crystal; space group; functional; result
La2Ir3GaGe4; P-4m2; r²SCAN; "La 5d orbital occupancy per atom 2.1; centroid of the occupied La 5d PDOS (E_F = 0) -2.70 eV; La 4f orbital occupancy per atom 0.2; centroid of the occupied La 4f PDOS (E_F = 0) -1.77 eV; Ir 5d orbital occupancy per atom 8.1; centroid of the occupied Ir 5d PDOS (E_F = 0) -2.68 eV"
Cl6Cs2MnPb; Fm-3m; r2SCAN+U+rVV10; "Cs 5p orbital occupancy per atom 6.0; Cs 5p-band center vs. VBM (occupied states) -7.21 eV; Pb 6s orbital occupancy per atom 1.9; Pb 6s-band center vs. VBM (occupied states) -6.33 eV; Pb 6p orbital occupancy per atom 1.3; Mn 3d orbital occupancy per atom 5.2"
Ge5Rh3Sr2; Ibam; r²SCAN; "Rh 4d orbital occupancy per atom 8.5; centroid of the occupied Rh 4d PDOS (E_F = 0) -2.73 eV; Ge 4s orbital occupancy per atom 1.5; centroid of the occupied Ge 4s PDOS (E_F = 0) -8.81 eV; Ge 4p orbital occupancy per atom 2.9; centroid of the occupied Ge 4p PDOS (E_F = 0) -3.30 eV"
As4Ti4Zr3; Immm; r²SCAN; "Zr 4d orbital occupancy per atom 3.2; centroid of the occupied Zr 4d PDOS (E_F = 0) -2.22 eV; Ti 3d orbital occupancy per atom 3.0; centroid of the occupied Ti 3d PDOS (E_F = 0) -1.59 eV; As 4s orbital occupancy per atom 1.5; centroid of the occupied As 4s PDOS (E_F = 0) -11.94 eV"